{"compound": "(210) PbPdSe surface", "space_group": "P2_13", "method": "r2SCAN", "work function φ [eV]": 4.68}
{"compound": "(012) MnCoB surface", "space_group": "Pnma", "method": "r2SCAN", "work function φ [eV]": 4.46}
{"compound": "(001) MoTc2B2 surface", "space_group": "C2/m", "method": "PBEsol", "work function φ [eV]": 4.77}
{"compound": "(116) SmMoRuSi2 surface", "space_group": "I-4m2", "method": "PBEsol", "work function φ [eV]": 3.98}
{"compound": "TiCrGe", "space_group": "Pnma", "system": "(111) surface", "method": "r2SCAN", "work function φ [eV]": 3.81}
{"compound": "(001) TiMnSb surface", "space_group": "P4/nmm", "method": "r2SCAN", "work function φ [eV]": 3.58}
{"compound": "(11-20) Mn6InSb surface", "space_group": "P-6m2", "method": "r2SCAN", "work function φ [eV]": 3.96}
{"compound": "(001) B19 WIr surface", "method": "r2SCAN", "work function φ [eV]": 5.11}
{"compound": "(11-2) MoCo surface", "space_group": "P2_1/m", "method": "PBEsol", "work function φ [eV]": 4.74}
{"compound": "HfTiC", "space_group": "P4/mmm", "system": "(110) surface", "method": "r2SCAN", "work function φ [eV]": 3.82}
{"compound": "(211) TiW4SiB2 surface", "space_group": "I4/mcm", "method": "r2SCAN", "work function φ [eV]": 4.38}
{"compound": "ScCoPd2", "space_group": "P4/mmm", "system": "(111) surface", "method": "PBEsol", "work function φ [eV]": 4.39}
{"compound": "VCo3Pd2", "space_group": "C2/m", "system": "(010) surface", "method": "r2SCAN", "work function φ [eV]": 4.54}
{"compound": "(210) VNiB surface", "space_group": "Pnma", "system": "NM calculation", "method": "r2SCAN", "work function φ [eV]": 4.87}
{"compound": "(121) Co4Ni surface", "space_group": "I4/m", "method": "r2SCAN", "work function φ [eV]": 4.98}
{"compound": "(110) InTi2Se4 surface", "space_group": "Fd-3m", "method": "r2SCAN", "work function φ [eV]": 4.73}